PBEsol on HSE06 geometries run on 4H-SiC (P63mc), Mg on Si's site next to Sc on Si's site, 4H polytype, charge 0, spin 3/2, on the hexagonal site of Si and the quasi-cubic site of Si, about Cs symmetry, nucleus: Si with 4 C at 1.82 to 1.88 Å, 3.95 Å from the atom with the most spin, mean of 2 alike (remark: the ground state is unsure; the isotropic part lacks core polarization) finished: isotropic ²⁹Si hyperfine coupling a = 5.50 MHz, axial ²⁹Si hyperfine coupling b (A∥ = a + 2b) = -0.49 MHz